DFT results

Be2 Mg1 Se3 [Cmc2<sub>1</sub>]
functional: HSE06
theoretical E<sub>gap</sub>: 4.37 eV